compound & case & functional & remark & result \\
\hline
zinc telluride & point defect H$_\text{i}$, charge state -1, free-carrier scattering neglected, defect concentration 1 × 10²⁰ cm⁻³ & r2SCAN + T-matrix and Boltzmann transport & this method missed its lab check on dopants that give free carriers; the defect's scattering is probably a little low; rough, as an atom is too loosely held to be harmonic & mean inverse phonon lifetime at 0.5 THz from defect-induced force-constant changes alone 1.2 ns⁻¹; mean inverse phonon lifetime at 1 THz from defect-induced force-constant changes alone 38 ns⁻¹; mean inverse phonon lifetime at 1.5 THz from defect-induced force-constant changes alone 50 ns⁻¹; mean inverse phonon lifetime at 2 THz from defect-induced force-constant changes alone 59 ns⁻¹ \\
substrate-free ZrO$_{2}$ film with a thickness of 6 cation layers, cut parallel to the (001) plane of the polar Pca21 crystal & c-polar, 1×2 cell, 2 OH⁻ on the +P face and 2 H⁺ on the −P face, 1 Ta-for-Zr and 1 N-for-O per 53 Å² cell, dopants in the surface cation layer at the +P end & r2SCAN+rVV10 & not checked against measurements; includes a lasting rearrangement of the host & closest Ta···N contact distance 2.13 Å; average change in bond vectors far from the dopants 0.02 Å \\